According to r2SCAN+rVV10//rev-vdW-DF2, the reaction of adsorbed Rh(CH₂CHCH₂)₃ with adsorbed H to give adsorbed Rh(CH₂CHCH₂)₂ and adsorbed CH₃CHCH₂ on Rh(211) pre-covered with 11.2 H atoms per nm² (1.78 nm² cell) (remark: the same calculation in rev-vdW-DF2 missed its lab check on clean surfaces' barriers; a lower path, on which other bonds change too, may exist; the barrier may be too low, as DFT didn't follow the whole path; the slab's lower magnetic state isn't used) has an activation energy relative to the separately adsorbed reactants of 0.64 eV.
According to rev-vdW-DF2, the reaction Ir(cod)(Cp)* + H* → Ir(cod)* + CpH* on Ir(100) (cod: 1,5-cyclooctadiene) (remark: this method missed its lab check; the path may rise further; only an estimate, as no saddle converged) has an activation energy relative to the separately adsorbed reactants of 0.41 eV.
At the r2SCAN+rVV10//rev-vdW-DF2 level, the reaction Zr(CH3CH(CH2)CH3)F3* + H* → ZrF3* + CH3CH(CH3)CH3* on Al-terminated D023-ZrAl3(110) (remark: the same calculation in rev-vdW-DF2 missed its lab check) shows an activation energy relative to the separately adsorbed reactants of 1.48 eV.